{"compound": "missing O atom with 2 H atoms added, near the boundary of amorphous SiO2 on amorphous InGaZnO4", "system": "3.1 Å deep in a-InGaZnO4, measured from interface 2", "method": "HSE06 hybrid DFT", "remark": "one site in one model", "total spin magnetization in charge state +2 [Bohr magnetons]": 0.00}
{"compound": "vacant Si site near the interface of SiO2 on 4H-SiC(1-100)", "system": "d = 1.1 Å into 4H-SiC (interface 2), bonds to 3 C + 1 O", "method": "HSE06 hybrid DFT", "remark": "one site in one model; the defect moves or rebonds away from this site", "total spin magnetization in charge state 0 [Bohr magnetons]": 2, "smallest O-C spacing across the vacancy for defect charge 0 [Å]": 1.38, "largest atomic Hirshfeld spin population, on C, charge state 0 [Bohr magnetons]": 0.49}
{"compound": "Mo vacancy near the interface of amorphous HfO2 on monolayer MoS2", "system": "z = 3.1 Å into the ML MoS2 from interface 2, site with 6 S nearest neighbours", "method": "HSE06+D3(BJ)", "remark": "one site in one model; the carrier is trapped on other atoms nearby", "total spin magnetization in charge state -2 [Bohr magnetons]": 0.00, "shortest S-S distance across the vacancy in charge state -2 [Å]": 2.03}
{"compound": "V_O with added F near the a-Al2O3/a-SiO2 interface", "system": "0.5 Å deep in a-Al2O3, measured from interface 2", "method": "HSE06 hybrid DFT", "remark": "one site in one model", "total spin magnetization in charge state 0 [Bohr magnetons]": 1, "nearest-neighbor distance of the F atom, to Al, charge state 0 [Å]": 1.736, "intrinsic atomic orbital (IAO) partial charge of F in charge state 0 [e]": -0.49, "largest atomic Hirshfeld spin population, on Al, charge state 0 [Bohr magnetons]": 0.28}